* ZrSi2 (space group Cmcm), Au interstitial defect: r²SCAN (remark: not checked against measurements) Au defect formation energy (reference: elemental bulk Au) 1.91 eV
* PdSi (space group Pnma), MnP-type phase, cell edges b < a < c, stretched along [001] with zero transverse and shear stresses: r²SCAN strain perpendicular to both the pulling direction and [100] at 15% axial extension -10.9 %, strain perpendicular to both the pulling direction and [100] at 17.5% axial extension -12.4 %, strain perpendicular to both the pulling direction and [100] at 20% axial extension -14.1 %
* In-Ga-Zn oxide (amorphous, 5:1:3 metal atomic ratio), O atom (bonded to 1 In, 1 Ga and 2 Zn at 1.98 to 2.16 Å), defect-free, melt-quenched sample 5: r²SCAN (remark: such values missed their lab check; a learned potential made the glass) C_Q(¹⁷O) 2.26 MHz, quadrupole asymmetry parameter η 0.80
* hexagonal La2O3 (space group P-3m1), La-site Sn, total spin moment of 0 μB in the +1 charge state and 1 μB in the 0 charge state, with a metastable structure in the 0 charge state: HISS (remark: one charge is never the lowest (negative U); the host also self-traps holes; such values missed their lab check) vertical PL energy, valence band hole captured by the defect at q = 0 1.71 eV
* gas-phase oxidative addition WCp2 + H2O → WHCp2(OH): transition-state theory with Eckart tunneling on ωB97M-V//ωB97X-D3(BJ) (remark: this method missed its lab check on rates; needs a change of spin, so may be far slower; another path, which needs no crossing of spins, may set the rate; may be far slower at low pressure; strong spin-orbit coupling is left out) log10 per-collision reaction probability (singlet PES, HPL, 100 °C) -8.9, log10 per-collision reaction probability (singlet PES, HPL, 200 °C) -8.0, log10 per-collision reaction probability (singlet PES, HPL, 300 °C) -7.4, log10 per-collision reaction probability (singlet PES, HPL, 400 °C) -6.9
* α-quartz GeO2 (space group P3121), Ge-site Mg, total spin moment of 4 μB in the +2 charge state and 3 μB in the +1 charge state, with a metastable structure in the +1 charge state: HSE06 (remark: it has rearranged away from the named sites; the same atoms are lower as another defect; the spin is unsure; such energies were too low in their lab check) vertical emission energy for radiative capture of an electron by the defect in charge state +2 3.74 eV, vertical photoionisation energy for hole release from charge state +2 1.84 eV
* adsorbed Ni4 cluster on the basal plane of monolayer 1T-PtSe2: r2SCAN+rVV10 (remark: this method missed its lab check; reactions weren't searched for, so a lower one may exist) energy of the surface-bond-breaking configuration relative to the lowest-energy intact configuration -3.59 eV
* subsurface interstitial O under the Ru(10-11) surface, 1.5 O atoms/nm², most stable site 2.15 to 4.3 Å deep: rev-vdW-DF2 (remark: this method missed its lab check on pure metals) absorption energy (μ_O = E(H2O) − E(H2), gas-phase references, exothermic negative) 3.37 eV, E_rel with respect to O_ads 4.05 eV
* Ge (space group Fd-3m), interstitial Ge at the 90° Shockley partial, Burgers vector 1/6⟨112⟩, line along ⟨110⟩, glide plane (111), core structure: glide set, with the single-period reconstruction, one defect per 16.1 Å of line: r²SCAN (remark: this method missed its lab check in Si; may include the metastable core's own relaxation) dislocation binding energy for a Fermi level 0.02 eV above the valence band maximum, positive if attractive 2.02 eV, dislocation binding energy for a Fermi level 0.25 eV above the valence band maximum, positive if attractive 2.31 eV
* Si(111) with each top Si singly capped by OH, 0.9 OH per nm² of which are replaced by Cl, lateral cell area of 1.15 nm²: r2SCAN+rVV10 ⟨q_Bader⟩, added Cl, CN_Si = 1 -0.78 e, average Cl–Si bond length of added Cl bonded to 1 Si 2.109 Å
* W (space group Pm-3n), S hopping between interstitial positions, in 1 bar H2S + 1 bar H2, dilute limit assumed, compound phases excluded: r2SCAN+rVV10 + harmonic transition-state theory on rescaled r2SCAN geometries and vibrations (remark: not checked against measurements) common logarithm of the permeability coefficient in atoms per metre per second at 100 °C -46.8, common logarithm of the permeability coefficient in atoms per metre per second at 400 °C -17.2, common logarithm of the permeability coefficient in atoms per metre per second at 800 °C -3.3
* single aluminum adatom on bare WC(0001) ending in W: transition-state theory on RPBE with r2SCAN+rVV10's prefactor (remark: the same calculation in r2SCAN+rVV10 missed its lab check on barriers) rate constant k_hop(25 °C) per path, easiest direction 2.1e+10 s⁻¹, rate constant k_hop(100 °C) per path, easiest direction 5.8e+10 s⁻¹
* short-circuited capacitor of wurtzite Al0.67Sc0.33N (0001) between a Pt(111) bottom electrode and an Au(111) top electrode, 8 cation planes thick, ordered alloy with zigzag chains of the rarer cation, fcc Pt and fcc Au strained to fit the film, abrupt single-domain model, at the top electrode: LDA on r2SCAN+rVV10 geometries (remark: the same calculation in r2SCAN+rVV10 missed its lab check; includes any change in the interface's bonding) change in electron barrier height on polarisation reversal (pointing away from the electrode minus towards it) 0.77 eV
* gaseous Co(OAc)3, name: tris(acetato)cobalt: r2SCAN-D4//ωB97X-D3(BJ) (remark: not checked against measurements; not a one-electron transition, so may not be a spectrum's first strong band) anion VDE 3.55 eV
* rock salt AlN with As on 2.08% of the anion sites, Al48N47As supercell, cell shape and volume relaxed to zero stress: HSE06 on r2SCAN+rVV10 geometries (remark: not checked against measurements) VBM position with the wurtzite VBM as zero, anion-aligned 0.28 eV, CBO with respect to the wurtzite phase (anion-aligned, positive if higher than in wurtzite) 0.93 eV
* shorted MIM capacitor with a wurtzite Al0.67Sc0.33N(0001) dielectric and Mo(110) electrodes, 8 cation planes thick, ordered alloy with zigzag chains of the rarer cation, bcc Mo strained to fit the film, single domain, with Si in place of all the outermost cations at its top interface, polarized toward the top interface: PBEsol on r2SCAN+rVV10 geometries (remark: not checked against measurements) Ez in the film (+z along the out-of-plane polarization) 5.2 MV/cm
* gaseous IrO3, name: iridium trioxide: binary-encounter-Bethe (BEB) theory on Hartree-Fock orbitals with an ωB97M-V threshold (remark: not checked against measurements; its ionization threshold is unsure) total electron impact ionisation cross-section at 12 eV 0.0336 Å²
* Ti-O bond breaking by OH⁻(aq) in TiO2 modeled as a Ti(OH)3-OTi(OH)3 cluster, microsolvated by 6 additional H2O, c(etchant) = 1 mol/L, bond hydrolysis: r2SCAN-D4/SMD//B3LYP-D4 (remark: this method missed its lab check; the metal has fewer neighbors than in many solids, so may react far more easily than its film; the metal may hold too few waters; ωB97M-V's barriers on metals are below measured ones; forms with a further bridge, which can be much lower, were left out) Gibbs free energy barrier at 25 °C (largest rise from the reactants or any preceding minimum) 38.4 kJ/mol, log10 k (Eyring, per bond, k in s⁻¹, 25 °C, 1 M etchant) 6.1
* gaseous BMe2(NH2), name: aminodimethylborane: binary-encounter-Bethe (BEB) theory on G0W0 levels//ωB97X-D3(BJ) (remark: not checked against measurements) total electron impact ionisation cross-section at 100 eV 10.9 Å², total electron impact ionisation cross-section at 200 eV 8.55 Å², total electron impact ionisation cross-section at 500 eV 4.98 Å², total electron impact ionisation cross-section at 1000 eV 3.01 Å²
* antipolar orthorhombic (Pbca) Hf0.25Zr0.75O2 with Sc on 12.5% of the cation sites and compensating vacancies on 3.12% of the O sites, stress-free, one quasi-random Zr21Hf7Sc4O62 cell: r2SCAN+rVV10 mean Bader charge on Sc atoms 2.12 e, mean Bader charge on Zr atoms 2.68 e, mean Bader charge on Hf atoms 2.72 e, mean Bader charge on O atoms -1.35 e
* cubic Sc2O3 (space group Ia-3), Al on Sc's site next to Zr on Sc's site, charge -1, on the Sc site with 6 O at 2.12 Å and the Sc site with 6 O at 2.08 to 2.16 Å, atom: Zr with 6 O at 2.06 to 2.35 Å, part of the defect: r²SCAN ground-state Bader charge of Zr 1.98 e
* monoclinic HfO2 (space group P21/c), Hf-site Mg paired with Hf-site W, charge -2, spin 1, about C1 symmetry, nucleus: O with 1 Hf at 1.99 Å, 1 W at 2.00 Å and 1 Mg at 2.03 Å, 2.0 Å from the atom with the most spin: HSE06 smallest-magnitude principal value of the ¹⁷O hyperfine tensor 0.25 MHz, oxygen-17 hyperfine interaction tensor eigenvalue with the middle absolute value 3.47 MHz, ¹⁷O A-tensor eigenvalue of largest magnitude -5.36 MHz, core-polarization contribution to the ¹⁷O isotropic hyperfine coupling constant 1.16 MHz
* wurtzite-type Al0.67Sc0.33N doped with hafnium on 8.33% of the cation sites and carbon on 8.33% of the anion sites, 0 GPa, one Al28Sc16Hf4C4N44 quasirandom supercell, spatially uniform +P to −P switching through P6_3/mmc: LDA (remark: the same calculation in r2SCAN+rVV10 missed its lab check; real films switch at far lower fields) intrinsic coercive field for forward switching, from the steepest slope of the energy path 6.1 MV/cm, ideal coercive field from the steepest point of the switching energy profile, backward 4.2 MV/cm
* first intermediate in the aqueous cleavage of the Si-C bond of SiF3-C≡CH (a cluster model of a low-k film, as made or after a plasma) by OH⁻, 3 further explicit waters, etchant at 1 mol/L, associative path; at this point: adduct: ωB97M-V/SMD//B3LYP-D4 WBI(Si–C_leaving) 0.70, IAO charge on the central Si atom 1.91 e, IAO charge on the leaving C -0.48 e, Wiberg bond order of the new Si–O bond 0.76
* CH2OH* on CO-precovered Mo(110), 7.1 CO nm⁻², simulation cell of 1.12 nm² in the surface plane: optB88-vdW//rev-vdW-DF2 (remark: the same calculation in rev-vdW-DF2 missed its lab check on clean surfaces) formation energy w.r.t. CH4(g) + H2O(g) + H2(g) 0.49 eV, ΔΔE_ads vs. clean surface (positive = weaker binding) 0.01 eV
* cubic ZnTe, O hopping between interstitial positions, path: the lowest for long-range travel, charge -2: HSE06 (remark: not checked against measurements) lowest eigenvalue of the saddle-point elastic dipole tensor relative to the orientation-averaged ground state (positive for lattice expansion) -10.4 eV, second-largest eigenvalue of the migration dipole tensor P_sad − ⟨Pgs⟩, ground state averaged over its orientations, positive sign for dilation -6.6 eV, largest principal value of the saddle-point elastic dipole tensor relative to the orientationally averaged ground-state dipole tensor (positive for lattice expansion) 4.9 eV
* gaseous Mo(EtCp)(CO)2, name: dicarbonyl(ethylcyclopentadienyl)molybdenum: PBE0-D3(BJ)//ωB97X-D3(BJ) EA_adiab 1.57 eV
* NbAl3 (space group I4/mmm), Al-site Bi, most stable of the symmetry-inequivalent sites: PBEsol on r2SCAN geometries (remark: not checked against measurements) dissolution energy of Bi with elemental bulk Bi and Al as reference states 2.19 eV
* BiSbTe3 (space group P2/m), Zn interstitial defect, ordered alloy: DD-RSH-CAM (remark: an unsure finite-size correction; a lower state may be missing; spin-orbit coupling matters here, and is left out; this method missed its lab check) E(0/+2) - E_VBM 0.30 eV, E_CBM - E(0/+2) 0.17 eV
* gaseous YCl3(PMe3)⁻, doublet, anion of: trichloro(trimethylphosphine)yttrium: ωB97X-D3(BJ) shortest Y–Cl bond length (central atom to ligand) 2.532 Å, longest Y–Cl distance from the central atom to a ligand 2.552 Å, yttrium–phosphorus distance 2.837 Å, smallest ∠(Cl–Y–Cl) 109 °, largest Cl–Y–Cl bond angle 117 °, smallest Cl–Y–P bond angle 78 °
* gas-phase formation of In(CH3O)3 and CH4 from In(CH3O)2(CH3) and CH3OH by protonolysis: PW6B95-D3(BJ)//ωB97X-D3(BJ) (remark: the same calculation in ωB97M-V missed its lab check on activation energies) activation enthalpy at 298 K relative to the separated reactants on the singlet surface 78.5 kJ/mol
* reaction Al(CH3CH(CH2)CH3)Cl2* → Al(CH3CH(CH2)CH3)Cl* + Cl* on Al-terminated D023-ZrAl3(110): harmonic transition-state theory on r2SCAN+rVV10//rev-vdW-DF2 (remark: the same calculation in rev-vdW-DF2 missed its lab check on barriers) log10(kf/s⁻¹) at 200 °C 11.2, log10(kf/s⁻¹) at 300 °C 11.5, log10(kf/s⁻¹) at 400 °C 11.7, log10 of the reverse rate coefficient in s⁻¹ per surface site at 300 °C, for unit coverages of the reacting species 11.0, log₁₀ of the surface reaction probability per collision from the gas phase at 300 °C 0.0